With PET-MAD-S 1.6 (machine-learned potential), we obtain for a neutral Se_{Pt} center (site 3 of 5) in ordered PtSe1.8Te0.2 in #156 (60-site supercell, all Δμ = 0 relative to the elemental phases) (remark: doubtful: it includes the strain energy of another functional's geometry) an E_f of 2.29 eV.
With PET-OMAD-S (machine-learned potential), we obtain for a neutral H_{i} center in NiPtIr2La6 in #146 (30-site supercell, all Δμ = 0 relative to the elemental phases) an E_f of -0.99 eV.
With TM, we obtain for a neutral H interstitial in HfGeO4 in I41/amd (36-atom cell, from the pure elements) (remark: doubtful: it includes the strain energy of another functional's geometry) an E_f of 2.13 eV.
Calculations on a neutral La vacancy (site 3 of 3) in La7Bi3N2 in I4/mmm (24-atom cell, from the pure elements) with HSE06 (remark: doubtful: it includes the strain energy of another functional's geometry) yield an E_f of 1.29 eV.